First-principles data

W8Al3C (P422) was studied in r2SCAN meta-GGA (remark: doubtful: the cell and its end members may not have kept one structure), where its energy relative to the composition-weighted average of W2Al and W2C in their I4/mcm forms equals 64.77 meV per atom.